When isolated zirconium in 2-nm-thick HfO₂ atop 1.6-nm-thick SiO₂ with a dipole potential step of +0.3 V is calculated with HSE06 trap levels in a multiphonon trap-assisted tunnelling and Tsu-Esaki device model, the log₁₀ JG (A cm⁻²) is -4.67.